Computed values

- Fe11Li2N4Pd3 [C2/m]: DFT (r2SCAN) formation energy -0.20 eV per atom
- KLaS2 [R-3m]: DFT (r2SCAN) formation energy -2.20 eV per atom